Relaxed structures from a DFT study of a free-standing (111) film of 6 cation layers cut from monoclinic (P21/c) Hf0.5Zr0.5O2; Hf and Zr in alternate planes, bare, doped with 1 Si for Hf per 49 Å² cell

They can include metastable forms, forms that only their symmetry keeps from distorting, and reference structures, such as a clean host or a free molecule. Many lattices were held, and may come from another functional. Learned potentials proposed many of the starting structures, and made any amorphous part.

A film (11 Hf, 48 O, 1 Si and 12 Zr atoms), relaxed in r2SCAN+rVV10:
72
Lattice="7.2949 0 0 -3.1298 6.7151 0 0 0 30.4" pbc="T T F"
O -1.107 6.081 7.006
O -0.314 1.202 7.332
O 1.77 5.377 7.291
O 3.477 2.08 7.541
Zr 1.655 1.049 7.95
Zr 5.229 0.648 8.013
Hf -0.112 4.847 8.234
Hf 3.191 4.095 8.301
O 1.273 3.227 8.632
O 5.255 4.116 8.652
O 0.158 6.631 9.15
O 3.115 5.934 9.297
O 5.528 1.624 9.795
O 1.116 0.953 10.017
O 3.279 3.377 10.219
O -0.147 4.407 10.417
Zr 5.288 3.404 10.744
Zr 1.362 2.928 10.86
Hf 6.543 0.23 11.03
Hf -0.474 6.484 11.142
O -2.369 5.507 11.469
O 1.516 6.539 11.649
O -0.456 2.204 11.881
O 2.392 1.507 12.138
O 1.862 3.959 12.574
O 4.686 3.239 12.827
O -0.401 5.594 13.07
O 3.479 6.682 13.251
Zr 1.579 5.697 13.619
Zr -2.312 5.205 13.688
Hf 2.829 2.54 13.85
Hf 6.237 2.048 13.935
O 4.332 1.094 14.296
O 0.922 2.149 14.466
O 3.114 4.492 14.709
O -1.338 3.775 14.974
O -1.819 6.27 15.394
O 0.964 5.538 15.681
O 6.313 1.137 15.88
O 2.875 2.264 16.072
Zr 0.99 1.273 16.446
Zr 4.384 0.789 16.528
Hf 2.502 4.343 16.749
Hf -0.904 4.865 16.682
O 0.576 3.375 17.096
O 4.479 4.443 17.239
O 2.525 0.099 17.58
O 2.226 6.051 17.824
O 4.904 1.806 18.209
O 0.437 1.126 18.582
O 2.56 3.471 18.701
O -0.859 4.612 18.875
Zr 4.571 3.542 19.205
Zr 0.609 3.122 19.272
Hf 5.849 0.36 19.541
Hf -1.223 6.713 19.718
O 4.244 5.645 19.91
O 3.903 0.066 20.199
O 6.135 2.268 20.329
O 1.708 1.943 20.812
O 0.598 4.153 21.027
O 4.128 3.352 21.196
O -1.229 6.049 21.702
O 2.818 6.707 21.714
Si 1.302 3.029 22.041
Zr 4.205 5.104 22.139
Zr 0.838 6.048 22.162
Hf 5.498 2.262 22.422
O 2.159 4.251 22.811
O 0.185 2.3 22.937
O 4.099 1.024 23.148
O 5.196 3.977 23.394

A film (11 Hf, 48 O, 1 Si and 12 Zr atoms), relaxed in r2SCAN+rVV10:
72
Lattice="7.2949 0 0 -3.1298 6.7151 0 0 0 30.1" pbc="T T F"
O -1.136 6.096 6.98
O -0.343 1.219 7.307
O 1.741 5.393 7.263
O 3.448 2.095 7.514
Zr 1.626 1.065 7.923
Zr 5.199 0.664 7.986
Hf -0.14 4.862 8.206
Hf 3.163 4.111 8.272
O 1.245 3.243 8.604
O 5.227 4.129 8.623
O 0.13 6.646 9.123
O 3.087 5.95 9.267
O 5.496 1.637 9.769
O 1.089 0.968 9.989
O 3.251 3.397 10.191
O -0.175 4.423 10.39
Zr 5.261 3.42 10.714
Zr 1.337 2.944 10.833
Hf 6.514 0.242 11.001
Hf -0.502 6.499 11.113
O -2.396 5.523 11.441
O 1.489 6.549 11.622
O -0.484 2.217 11.85
O 2.372 1.525 12.104
O 1.825 3.971 12.551
O 4.66 3.255 12.797
O -0.432 5.62 13.049
O 3.45 6.695 13.225
Zr 1.548 5.713 13.596
Zr -2.339 5.222 13.664
Hf 2.803 2.548 13.821
Hf 6.207 2.062 13.898
O 4.308 1.109 14.267
O 0.897 2.147 14.431
O 3.087 4.499 14.676
O -1.357 3.787 14.942
O -1.875 6.262 15.39
O 0.94 5.571 15.66
O 6.276 1.173 15.85
O 2.855 2.264 16.047
Zr 0.955 1.288 16.414
Zr 4.375 0.812 16.518
Hf 2.478 4.36 16.703
Hf -0.939 4.84 16.668
O 0.57 3.39 17.048
O 4.458 4.411 17.24
O 2.494 0.089 17.553
O 2.245 6.072 17.781
O 4.891 1.827 18.246
O 0.328 1.162 18.5
O 2.511 3.499 18.629
O -0.862 4.523 18.863
Zr 4.479 3.554 19.244
Zr 0.633 3.126 19.267
Hf 5.868 0.382 19.489
Hf -1.17 6.683 19.628
O 4.364 5.636 19.853
O 0.813 6.693 20.09
O 1.686 1.763 20.519
O 5.929 2.347 20.586
O 3.569 3.549 21.111
O 0.828 4.157 21.064
O 2.895 6.593 21.484
O -1.121 6.131 21.75
Zr 4.287 5.172 22.06
Zr 0.998 6.107 22.088
Hf 1.812 2.903 22.198
Si 5.793 2.304 22.332
O 4.468 1.353 22.743
O 0.057 2.04 22.824
O 5.426 3.769 22.944
O 2.277 4.7 23.12

A film (11 Hf, 48 O, 1 Si and 12 Zr atoms), relaxed in r2SCAN+rVV10:
72
Lattice="7.2949 0 0 -3.1298 6.7151 0 0 0 30.3" pbc="T T F"
O -1.107 6.105 6.981
O -0.312 1.236 7.304
O 1.773 5.404 7.264
O 3.478 2.104 7.515
Zr 1.655 1.074 7.923
Zr 5.231 0.677 7.985
Hf -0.108 4.871 8.207
Hf 3.195 4.122 8.274
O 1.279 3.253 8.607
O 5.261 4.135 8.625
O 0.163 6.653 9.123
O 3.129 5.964 9.261
O 5.524 1.644 9.772
O 1.122 0.978 9.989
O 3.282 3.417 10.195
O -0.143 4.428 10.394
Zr 5.293 3.427 10.717
Zr 1.37 2.951 10.834
Hf 6.547 0.247 11.002
Hf -0.466 6.507 11.115
O -2.36 5.532 11.443
O 1.526 6.545 11.621
O -0.449 2.217 11.852
O 2.419 1.539 12.096
O 1.849 3.971 12.565
O 4.695 3.263 12.801
O -0.4 5.649 13.057
O 3.482 6.692 13.232
Zr 1.583 5.715 13.604
Zr -2.301 5.223 13.668
Hf 2.836 2.547 13.826
Hf 6.244 2.06 13.901
O 4.346 1.117 14.271
O 0.938 2.124 14.432
O 3.128 4.491 14.691
O -1.283 3.798 14.922
O -1.859 6.246 15.412
O 0.986 5.57 15.663
O 6.309 1.198 15.864
O 2.881 2.254 16.061
Zr 0.989 1.282 16.427
Zr 4.409 0.82 16.533
Hf 2.533 4.347 16.719
Hf -0.882 4.827 16.659
O 0.641 3.404 17.068
O 4.526 4.325 17.224
O 2.531 0.057 17.564
O 2.292 6.077 17.772
O 4.889 1.802 18.267
O 0.376 1.207 18.499
O 2.576 3.498 18.695
O -0.799 4.503 18.891
Zr 0.703 3.106 19.31
Zr 4.549 3.593 19.261
Hf 5.935 0.343 19.481
O 4.308 5.665 19.609
Hf -1.173 6.578 19.629
O 0.925 6.635 20.149
O 5.965 2.314 20.501
O 1.688 1.647 20.589
O 0.953 4.008 21.142
O 3.734 3.634 21.299
O -1.03 5.877 21.575
O 3.065 6.304 21.787
Zr 0.826 5.936 22.046
Hf 1.82 2.572 22.336
Si 3.611 4.884 22.427
Zr 5.446 2.578 22.48
O 3.82 1.346 22.794
O 0.033 2.242 23.111
O 4.882 4.367 23.319
O 2.222 4.453 23.25

A film (11 Hf, 48 O, 1 Si and 12 Zr atoms), relaxed in r2SCAN+rVV10:
72
Lattice="7.2949 0 0 -3.1298 6.7151 0 0 0 30.1" pbc="T T F"
O -1.197 6.086 6.997
O -0.401 1.216 7.32
O 1.684 5.384 7.278
O 3.389 2.086 7.529
Zr 1.567 1.056 7.936
Zr 5.142 0.655 8
Hf -0.198 4.852 8.222
Hf 3.106 4.102 8.288
O 1.189 3.235 8.621
O 5.172 4.115 8.638
O 0.075 6.635 9.137
O 3.04 5.945 9.275
O 5.435 1.625 9.786
O 1.033 0.959 10.004
O 3.194 3.397 10.209
O -0.233 4.411 10.407
Zr 5.204 3.407 10.73
Zr 1.281 2.933 10.849
Hf 6.46 0.231 11.015
Hf -0.556 6.49 11.128
O -2.45 5.513 11.456
O 1.438 6.526 11.632
O -0.538 2.201 11.865
O 2.33 1.52 12.112
O 1.76 3.952 12.576
O 4.606 3.242 12.814
O -0.488 5.63 13.068
O 3.393 6.68 13.244
Zr 1.496 5.7 13.607
Zr -2.391 5.205 13.677
Hf 2.749 2.529 13.843
Hf 6.155 2.047 13.915
O 4.259 1.096 14.287
O 0.851 2.107 14.445
O 3.035 4.479 14.692
O -1.372 3.787 14.931
O -1.954 6.233 15.415
O 0.893 5.559 15.677
O 6.213 1.211 15.89
O 2.801 2.241 16.081
Zr 0.906 1.261 16.438
Zr 4.328 0.787 16.55
Hf 2.428 4.357 16.724
Hf -0.972 4.817 16.67
O 0.542 3.374 17.073
O 4.428 4.342 17.223
O 2.443 0.041 17.559
O 2.242 6.083 17.777
O 4.747 1.748 18.353
O 0.279 1.152 18.518
O 2.468 3.574 18.677
O -0.915 4.473 18.873
Zr 4.467 3.54 19.209
Zr 0.634 3.065 19.294
Hf 5.779 0.337 19.586
Hf -1.245 6.602 19.645
O 4.204 5.633 19.857
O 0.766 6.45 20.123
O 1.769 1.716 20.485
O 6.104 2.295 20.539
O 3.644 3.431 21.075
O 0.524 3.903 21.321
O -1.269 5.943 21.613
O 2.735 6.588 21.644
Si -0.646 2.885 22.04
Zr 4.167 5.095 22.068
Zr 0.861 5.959 22.16
Hf 2.257 2.471 22.349
O 0.358 1.939 22.879
O 5.55 3.688 22.866
O 3.414 0.979 22.954
O 2.407 4.446 23.103

A film (11 Hf, 48 O, 1 Si and 12 Zr atoms), relaxed in r2SCAN+rVV10:
72
Lattice="7.2949 0 0 -3.1298 6.7151 0 0 0 30.1" pbc="T T F"
O -1.218 6.159 6.991
O -0.419 1.303 7.315
O 1.666 5.461 7.273
O 3.371 2.16 7.527
Zr 1.549 1.13 7.931
Zr 5.127 0.734 7.997
Hf -0.215 4.926 8.214
Hf 3.092 4.181 8.282
O 1.176 3.311 8.617
O 5.159 4.182 8.632
O 0.054 6.706 9.132
O 3.039 6.029 9.258
O 5.404 1.693 9.791
O 1.016 1.034 9.997
O 3.175 3.498 10.208
O -0.25 4.48 10.406
Zr 5.188 3.482 10.726
Zr 1.267 3.003 10.837
Hf 6.445 0.297 11.012
Hf -0.576 6.558 11.121
O -2.459 5.588 11.453
O 1.426 6.561 11.616
O -0.55 2.264 11.856
O 2.362 1.606 12.071
O 1.722 4.007 12.586
O 4.605 3.328 12.818
O -0.517 5.745 13.097
O 6.507 0.02 13.245
Zr 1.485 5.764 13.596
Zr -2.397 5.272 13.708
Hf 2.749 2.589 13.821
Hf 6.158 2.119 13.917
O 4.265 1.158 14.264
O 0.866 2.099 14.396
O 3.022 4.531 14.695
O -1.395 3.841 14.96
O -2.092 6.199 15.532
O 0.87 5.631 15.655
O 6.208 1.33 15.886
O 2.823 2.305 16.041
Zr 0.925 1.322 16.427
Zr 4.338 0.856 16.504
Hf 2.403 4.416 16.688
Hf -0.963 4.842 16.743
O 0.584 3.444 16.985
O 2.505 0.099 17.514
O 4.444 4.251 17.497
O 2.314 6.172 17.676
O 0.331 1.208 18.402
O 4.644 1.868 18.397
O 2.468 3.523 18.605
O -0.732 4.582 18.848
Si 4.073 3.329 18.89
Zr 0.56 3.087 19.357
Zr 5.921 0.35 19.517
Hf -1.091 6.582 19.587
O 4.346 5.823 19.867
O 0.945 6.399 20.105
O 1.957 1.687 20.407
O -0.915 2.094 20.494
O 4.159 3.425 20.523
O 0.922 3.887 21.183
O -1.051 5.958 21.659
O 2.897 6.588 21.789
Zr 4.393 4.973 21.857
Zr 1.002 5.73 22.026
Hf 2.214 2.399 22.258
Hf 5.966 1.946 22.432
O 3.934 1.221 22.7
O 2.64 4.305 22.893
O 5.464 3.735 22.998
O 0.553 1.78 23.109

A film (11 Hf, 48 O, 1 Si and 12 Zr atoms), relaxed in r2SCAN+rVV10:
72
Lattice="7.2949 0 0 -3.1298 6.7151 0 0 0 30.1" pbc="T T F"
O -1.17 6.148 7.003
O -0.372 1.282 7.326
O 1.713 5.446 7.278
O 3.417 2.148 7.535
Zr 1.594 1.118 7.944
Zr 5.17 0.718 8.003
Hf -0.168 4.915 8.225
Hf 3.136 4.166 8.289
O 1.22 3.298 8.626
O 5.204 4.173 8.641
O 0.106 6.695 9.142
O 3.074 6.01 9.273
O 5.459 1.683 9.791
O 1.066 1.022 10.009
O 3.224 3.472 10.213
O -0.203 4.472 10.415
Zr 5.236 3.469 10.728
Zr 1.315 2.995 10.853
Hf 6.486 0.286 11.019
Hf -0.524 6.552 11.134
O -2.418 5.576 11.462
O 1.47 6.579 11.639
O -0.503 2.255 11.862
O 2.384 1.593 12.099
O 1.782 4.01 12.592
O 4.645 3.306 12.816
O -0.466 5.72 13.089
O 6.551 0.016 13.262
Zr 1.525 5.751 13.629
Zr -2.359 5.258 13.687
Hf 2.783 2.584 13.843
Hf 6.191 2.105 13.911
O 4.3 1.161 14.3
O 0.893 2.135 14.424
O 3.084 4.512 14.713
O -1.32 3.844 14.928
O -1.984 6.225 15.48
O 0.923 5.609 15.662
O 6.252 1.35 15.9
O 2.816 2.272 16.084
Zr 0.953 1.278 16.418
Zr 4.374 0.881 16.552
Hf 2.474 4.403 16.741
Hf -0.929 4.799 16.702
O 0.64 3.471 17.145
O 4.463 4.302 17.309
O -0.559 6.689 17.562
O 2.354 6.203 17.659
O 0.436 1.121 18.415
O 4.744 1.963 18.386
O 2.68 3.635 18.719
Si 4.422 3.567 18.948
O -1.111 4.279 18.911
Zr 0.686 3.053 19.332
Zr 5.86 0.35 19.498
Hf -1.195 6.558 19.582
O 4.24 5.669 19.806
O 0.852 6.316 20.013
O 1.949 1.668 20.406
O -0.798 2.027 20.426
O 4.328 3.333 20.68
O 0.875 3.89 21.156
O -1.139 5.963 21.624
O 2.786 6.618 21.716
Zr 4.309 4.975 21.907
Zr 0.928 5.751 21.991
Hf 5.776 2.064 22.292
Hf 2.072 2.411 22.274
O 3.823 1.23 22.668
O 2.524 4.329 22.895
O 0.369 1.822 23.03
O 5.381 3.802 23.097

A film (11 Hf, 48 O, 1 Si and 12 Zr atoms), relaxed in r2SCAN+rVV10:
72
Lattice="7.2949 0 0 -3.1298 6.7151 0 0 0 30.4" pbc="T T F"
O -1.248 6.22 7.016
O -0.432 1.413 7.32
O 1.659 5.534 7.28
O 3.36 2.222 7.544
Zr 1.529 1.202 7.945
Zr 5.122 0.806 7.999
Hf -0.223 4.983 8.22
Hf 3.088 4.253 8.288
O 1.185 3.388 8.63
O 5.163 4.211 8.639
O 3.192 0.042 9.136
O 3.098 6.119 9.217
O 5.364 1.73 9.823
O 1.023 1.117 10.005
O 3.168 3.631 10.238
O -0.259 4.523 10.419
Zr 5.189 3.535 10.73
Zr 1.28 3.081 10.872
Hf 6.461 0.336 11.004
Hf -0.54 6.62 11.122
O -2.411 5.662 11.447
O 1.472 6.491 11.592
O -0.56 2.289 11.876
O 2.411 1.686 12.03
O 1.641 4.017 12.682
O 4.631 3.445 12.833
O -0.492 5.896 13.13
O 6.541 0.023 13.243
Zr 1.508 5.866 13.638
Zr -2.349 5.322 13.675
Hf 2.756 2.575 13.837
Hf 6.167 2.136 13.91
O 4.329 1.23 14.01
O 0.881 1.954 14.436
O 3.026 4.543 14.711
O -1.12 3.921 14.881
O -2.037 6.177 15.544
O 6.162 1.227 15.944
O 1.092 6.02 15.918
O 2.814 2.242 16.016
Zr 1.056 1.253 16.448
Zr 2.62 4.198 16.705
Hf -0.877 4.861 16.707
Si 5.029 0.476 16.842
O 0.663 3.444 17.087
O 4.611 4.124 17.254
O -0.769 6.687 17.67
O 2.648 6.03 17.779
O 4.742 1.476 18.152
O 0.333 1.135 18.555
O 2.616 3.468 18.748
O -0.836 4.413 18.957
Zr 4.596 3.365 19.198
Zr 0.727 3.033 19.349
Hf 5.95 0.256 19.621
Hf -1.154 6.514 19.659
O 4.291 5.523 19.975
O 0.893 6.429 20.135
O 6.071 2.198 20.363
O 1.813 1.591 20.568
O 0.962 3.92 21.163
O 3.979 3.276 21.252
O -1.111 5.832 21.753
O 2.85 6.697 21.788
Zr 0.932 5.79 22.122
Zr 4.277 5.043 22.209
Hf 5.604 2.12 22.417
Hf 2.031 2.524 22.355
O 3.786 1.154 22.854
O 0.271 1.941 23.018
O 2.369 4.484 23.116
O 5.302 3.815 23.384

A film (11 Hf, 48 O, 1 Si and 12 Zr atoms), relaxed in r2SCAN+rVV10:
72
Lattice="7.2949 0 0 -3.1298 6.7151 0 0 0 30.4" pbc="T T F"
O -1.155 6.248 7.013
O 1.707 5.537 7.321
O -0.365 1.368 7.357
O 3.401 2.235 7.573
Zr 5.182 0.804 8.039
Zr 1.607 1.197 7.971
Hf 3.133 4.26 8.319
Hf -0.191 5.01 8.256
O 1.189 3.384 8.638
O 5.188 4.254 8.628
O 3.219 0.06 9.192
O 3.115 6.113 9.278
O 5.454 1.754 9.835
O 1.119 1.125 10.076
O 3.18 3.594 10.26
O -0.236 4.566 10.455
Zr 1.238 3.082 10.8
Zr 5.217 3.533 10.774
Hf 6.473 0.316 11.074
Hf -0.536 6.696 11.224
O -2.404 5.664 11.472
O 1.453 6.616 11.658
O -0.437 2.201 11.9
O 2.463 1.846 12.277
O 1.463 4.038 12.635
O 4.832 3.357 12.771
O -0.529 5.915 13.143
O 3.393 6.641 13.33
Si 2.172 2.861 13.583
Zr -2.35 5.198 13.72
Zr 1.443 5.877 13.713
Hf 6.15 2.087 13.975
O 4.376 1.116 14.393
O 1.013 2.119 14.452
O 2.956 4.032 14.539
O -1.183 3.865 14.894
O -2.054 6.141 15.539
O 1.029 5.51 15.713
O 6.318 1.37 15.958
O 2.845 2.135 16.428
Zr 1.019 1.208 16.529
Zr 4.43 0.78 16.586
Hf -0.891 4.749 16.746
Hf 2.538 4.207 16.783
O 0.631 3.351 17.171
O 4.544 4.176 17.256
O -0.576 6.61 17.619
O 2.433 6.036 17.75
O 4.818 1.665 18.395
O 0.441 1.047 18.577
O 2.582 3.58 18.801
O -0.846 4.425 18.973
Zr 4.582 3.452 19.302
Zr 0.723 3.023 19.419
Hf 5.901 0.264 19.556
Hf -1.137 6.524 19.696
O 4.299 5.57 20.013
O 0.894 6.424 20.167
O 6.159 2.218 20.439
O 1.873 1.621 20.584
O 0.98 3.934 21.212
O 3.991 3.302 21.307
O -1.097 5.875 21.748
O 2.846 6.704 21.809
Zr 0.964 5.81 22.158
Zr 4.301 5.079 22.25
Hf 2.08 2.535 22.395
Hf 5.672 2.123 22.451
O 3.815 1.177 22.889
O 0.327 1.919 23.062
O 2.404 4.496 23.16
O 5.374 3.85 23.387

A film (11 Hf, 48 O, 1 Si and 12 Zr atoms), relaxed in r2SCAN+rVV10:
72
Lattice="7.2949 0 0 -3.1298 6.7151 0 0 0 30.2" pbc="T T F"
O -1.255 6.23 7.014
O -0.45 1.419 7.312
O 1.65 5.528 7.257
O 3.344 2.221 7.54
Zr 1.507 1.208 7.946
Zr 5.104 0.8 7.983
Hf -0.232 4.985 8.208
Hf 3.081 4.251 8.265
O 1.179 3.396 8.644
O 5.157 4.197 8.594
O 3.208 0.028 9.136
O 3.081 6.115 9.205
O 5.333 1.694 9.822
O 1.018 1.115 9.978
O 3.167 3.678 10.222
O -0.282 4.524 10.413
Zr 5.191 3.496 10.681
Zr 1.282 3.122 10.876
Hf 6.435 0.282 11.009
Hf -0.567 6.646 11.111
O -2.408 5.695 11.485
O 1.42 6.541 11.667
O -0.472 2.19 11.831
O 2.447 1.761 11.95
O 4.69 3.316 12.693
O 1.674 4.227 12.738
O -0.367 5.862 13.078
O 3.14 6.499 13.275
Si 1.365 5.849 13.351
Zr -2.366 5.238 13.635
Hf 6.193 2.048 13.844
Zr 2.789 2.594 13.798
O 4.295 1.114 14.123
O 0.916 1.916 14.277
O -1.149 3.832 14.745
O 3.444 4.275 14.73
O 1.229 5.549 15.169
O -1.938 6.174 15.396
O 6.272 1.322 15.815
O 2.84 2.154 15.994
Zr 4.412 0.703 16.31
Zr 0.987 1.226 16.324
Hf -0.883 4.745 16.548
Hf 2.592 4.295 16.575
O 0.677 3.398 16.933
O 4.583 4.25 17.144
O -0.513 6.64 17.407
O 2.341 6.026 17.555
O 4.816 1.666 18.142
O 0.435 1.048 18.37
O 2.615 3.499 18.569
O -0.806 4.436 18.788
Zr 4.607 3.428 19.102
Zr 0.752 3.034 19.206
Hf 5.891 0.289 19.352
Hf -1.136 6.521 19.488
O 4.285 5.574 19.801
O 0.89 6.46 19.976
O 6.155 2.223 20.23
O 1.852 1.611 20.394
O 1.011 3.952 20.988
O 3.992 3.303 21.109
O -1.096 5.866 21.534
O 5.976 0.006 21.605
Zr 4.293 5.091 22.037
Zr 0.963 5.826 21.957
Hf 5.658 2.139 22.25
Hf 2.075 2.547 22.19
O 3.808 1.183 22.692
O 0.317 1.95 22.856
O 2.398 4.512 22.956
O 5.362 3.865 23.186
